DFT results

formula, space group, case, functional, remark, result
aqueous oxidation of the Si-Si bond of Si(OSiH3)(SiH3)2-SiH3 (a cluster model of silicon under its native oxide) by HO2⁻, -, "stepwise oxidation mechanism, 3 additional explicit waters, etchant concentration 1 mol/L", ωB97M-V/C-PCM//B3LYP-D4, this method missed its lab check, "Gibbs energy of the reactant complex relative to the separated reactants (25 °C) 27.8 kJ/mol; Gibbs energy of the first intermediate relative to the separated reactants (with the bond whole, 25 °C) 8.2 kJ/mol; Gibbs energy of the second transition state relative to the separated reactants (Si-O forms and Si-O breaks, 25 °C) 14.6 kJ/mol; Gibbs energy of the second intermediate relative to the separated reactants (adduct, 25 °C) -10.1 kJ/mol; Gibbs energy of the third transition state relative to the separated reactants (Si-O forms, Si-Si breaks and O-O breaks, 25 °C) 11.5 kJ/mol; Gibbs energy of the product complex relative to the separated reactants (25 °C) -528.6 kJ/mol"
an O vacancy in amorphous In-Ga-Zn oxide (In:Ga:Zn = 1:1:2), -, 162-atom sample no. 3, HISS + transition-state theory with r²SCAN prefactors, a learned potential made the glass; not checked against measurements, "activation energy of the defect's diffusivity (charge +2, 100 to 400 °C) 1.88 eV; log10 of the diffusivity's Arrhenius prefactor in cm²/s (charge +2, 100 to 400 °C) 0.8"
hydrogenated amorphous silicon carbide (SiC:H) with 42% H (modelled as Si40C44H60), -, "one CO molecule, at one cell's lowest site, centred 2.28 Å from the nearest atom of the undisturbed glass, closest contact C to H 2.24 Å", PBE0-D3(BJ) on r²SCAN+rVV10 geometries, "not checked against measurements; the glass is a bond-switching model; for the intact gas, which may also react with the glass", "solution energy (from the free gas, negative if bound) -0.05 eV"
one excess Cu atom in hydrogenated a-SiCN at 21 at.% H, -, "charge: 0, configurational average over supercells", DFT-r2SCAN, "not checked against measurements; the glass is a bond-switching model; charge or spin leaves the guest in some cells; the guest binds to a flaw of the glass in some cells; may be too low, as a lower state was found", barrier to migrate 10 Å from its lowest site 1.76 eV
trigonal cobalt ditelluride (CoTe2), P-3m1, r2SCAN-relaxed structure, HSE06 + Boltzmann transport with a constant relaxation time, "the same calculation in r2SCAN missed its lab check on Hall coefficients for a constant mean free path; without dispersion, so weakly bound layers or chains may lie too far apart; so anisotropic that a polycrystal's value can lie far from the mean", ordinary weak-field Hall coefficient at 295 K (negative if electron-like) (field along a) 2.99 ×10⁻¹⁰ m³/C; ordinary weak-field Hall coefficient at 295 K (negative if electron-like) (field along c) 3.86 ×10⁻¹⁰ m³/C; ordinary weak-field Hall coefficient at 295 K (negative if electron-like) (averaged over directions) 3.28 ×10⁻¹⁰ m³/C
"Ce-doped t-HfO2 (P42/nmc, 6.25% Ce on cation sites)", -, "epitaxially strained to the (111) plane of the polar phase at 0% biaxial strain, in its own lowest-energy orientation, single Hf30Ce2O64 SQS", DFT (LDA), not checked against measurements, shortest edge of the pseudocubic cell 5.024 Å; middle edge of the pseudocubic cell 5.031 Å; longest edge of the pseudocubic cell 5.130 Å
reaction Ta((CH3)3CN)(N(CH3)2)3* → Ta((CH3)3CN)(CH3NCH2)(N(CH3)2)2* + H* on N-terminated ε-TaN(10-11), -, -, harmonic transition-state theory on RPBE//rev-vdW-DF2, -, "log10 of the forward rate constant in s⁻¹ (200 °C) 10.9; log10 of the forward rate constant in s⁻¹ (300 °C) 11.3; log10 of the forward rate constant in s⁻¹ (400 °C) 11.6; log10 of the backward rate constant in s⁻¹ (300 °C, per site at unit coverages) 1.9; log10 of the reaction probability per collision from the gas (300 °C) -3.3"
nickel ad-atom on a single freestanding sheet of 2H-phase WSe2, -, -, dielectric-dependent range-separated hybrid r²SCAN, such values missed their lab check, transition level above valence band (+1/0) 0.46 eV; transition level below conduction band (+1/0) 2.12 eV; transition level relative to the vacuum level (+1/0) -5.31 eV